DFT results

Calculations on Ag substituting for Zn (6-fold site) in Ca3PtZn8 (R-3m) (1 in 32) with DFT (r2SCAN) yield a lattice constant a of 5.384 Å, a unit-cell edge length c of 25.93 Å, a ⟨dNN⟩ (dopant site, 6-fold coordination) of 2.671 Å and a ΔV/V (per-atom volumes) of 0.503 %.

Calculations on Ba5P3 (P63/mcm) with DFT (r2SCAN) yield a density of states within about 0.4 eV of the Fermi energy of 0.338 states/eV per atom.

With PBEsol0, we obtain for Bi substituting for In in CuAu-ordered CuInS2 (P-4m2) (1 in 8) a calculated largest eigenvalue gap in the neighborhood of the Fermi level of 2.206 eV and a calculated HOMO-LUMO energy gap ΔEHL of 2.206 eV. Experiment gives undoped CuInS2 (chalcopyrite, I-42d) a band gap of 1.53 eV.

Calculations on an ultrathin sheet of TaSnPtS6 (Cm) (1-layer slab) with rVV10 yield a density of states within about 0.2 eV of the Fermi energy of 0.350 states/eV per atom.

With DFT (PBEsol), we obtain for a (100)-oriented surface of CaMn2NP (Cmcm) (thickness t = 7.1 Å) (remark: doubtful) a spin polarisation in the vicinity of the Fermi level of -2.50 %.

With r2SCAN+rVV10, we obtain for a neutral missing Ni atom in MnNi2Al4 (R-3m) (28 atoms per supercell, pure elements as reference) an energy of formation of 2.4 eV.

Calculations on a neutral missing Pd atom (site 1 of 5) in MgTiPd14 (P4/mmm) (32 atoms per supercell) with TM yield a density of states within about 0.4 eV of the Fermi energy of 1.078 states/eV per atom.

With hybrid DFT (HSE06), we obtain for CdZn5S5Se (Cm) a calculated largest eigenvalue gap in the neighborhood of the Fermi level of 2.487 eV and a calculated HOMO-LUMO energy gap ΔEHL of 2.487 eV.

With optB86b-vdW, we obtain for I at the S position (site 2 of 3) in Pb6S5Se (P-3m1) (1 of 15 replaced) a calculated largest eigenvalue gap in the neighborhood of the Fermi level of 0.400 eV and a calculated HOMO-LUMO energy gap ΔEHL of 0.000 eV.

With DFT (LDA), we obtain for the (001) surface of MgS (P42/mnm) (10.2 Å film) an E_vac − E_VBM of 6.1 eV.

Calculations on LaPdAuIn (R3m) with DFT (r2SCAN) yield a density of states within about 0.4 eV of the Fermi energy of 0.542 states/eV per atom.

With PBEsol+SOC, we obtain for an ultrathin sheet of TiCrCl6 an EA of 5.1 eV.